Formula	Space group	System	Method	Remark	Total energy minus that of the R3 configuration in which 46% of pairs are unlike [meV per atom]
Mg2HfGeO6	R3	R3-type order, 23% pairs of dissimilar atoms	rMS-RPBEl	doubtful: it includes the strain energy of another functional's geometry	60.14